Calculated properties

* Sr3GeO (space group Pnma), at 6 GPa: HSE calculated min. direct gap 0.649 eV, optical transition energy (median) 2.886 eV
* Al$_{2}$B$_{3}$As$_{3}$Sb$_{2}$ (space group Imm2, orthorhombic), under uniaxial strain of +3% in the [010] direction: HSE calculated energy gap 0.00 eV